{"compound": "hexagonal-diamond Ge", "space_group": "No. 194", "method": "GGA-PBEsol", "N(E) within ~0.4 eV of EF [states/eV per atom]": 0.070}
{"compound": "Hf3Zr5N8", "space_group": "No. 187", "method": "DFT-LDA", "N(E) within ~0.4 eV of EF [states/eV per atom]": 0.249}
{"compound": "Ti4Si3Ge", "space_group": "P2/m", "system": "neutral Si vacancy (site 1 of 3), 32-atom cell", "method": "GGA-PBEsol", "N(E) within ~0.4 eV of EF [states/eV per atom]": 0.661}
{"compound": "spinel FeCr2S4", "space_group": "No. 227", "system": "S(i) (q = 0), simulation box of 28 atoms", "method": "r2SCAN meta-GGA", "N(E) within ~0.4 eV of EF [states/eV per atom]": 0.249, "DOS spin polarization near EF [%]": 95.93, "cell spin magnetic moment [Bohr magnetons]": 8, "largest on-site spin moment [Bohr magnetons]": 3.261}
{"compound": "orthorhombic RuB2", "method": "r2SCAN meta-GGA", "N(E) within ~0.4 eV of EF [states/eV per atom]": 0.216}
{"compound": "V2RuCoSi2", "space_group": "Pmn21", "method": "GGA-PBE", "N(E) within ~0.4 eV of EF [states/eV per atom]": 0.917}
{"compound": "TaNbN2", "space_group": "No. 174", "system": "C(N) (next to 2 Nb and 3 Ta), 1/18 substitution", "method": "GGA-PBEsol", "N(E) within ~0.4 eV of EF [states/eV per atom]": 0.104}
{"compound": "CSi7", "space_group": "No. 115", "system": "P(Si) (site 2 of 4), 1/28 substitution", "method": "PW91", "N(E) within ~0.4 eV of EF [states/eV per atom]": 0.117}
{"compound": "HfTi2N3", "space_group": "Immm", "method": "GGA-PBEsol", "N(E) within ~0.4 eV of EF [states/eV per atom]": 0.399, "G_Hill [GPa]": 181.5, "E_VRH [GPa]": 449.7, "maximum zone-centre phonon frequency ω_max of the modelled cell [cm^-1]": 593.0, "polarization-averaged intraband plasma energy [eV]": 7.147, "mean ρ0 × λ over crystal directions [10⁻¹⁶ Ω m²]": 7.091}
{"compound": "HfWN2", "space_group": "No. 25", "method": "optB88-vdW", "N(E) within ~0.4 eV of EF [states/eV per atom]": 0.069}
{"compound": "CoNi2S4", "space_group": "No. 141", "system": "Ni(Co) (q = 0), simulation box of 28 atoms", "method": "PW91", "N(E) within ~0.4 eV of EF [states/eV per atom]": 0.566}
{"compound": "RuCuAl4", "space_group": "No. 123", "system": "Zn(Al), doped with 3.12% zinc", "method": "r2SCAN meta-GGA", "N(E) within ~0.4 eV of EF [states/eV per atom]": 0.341}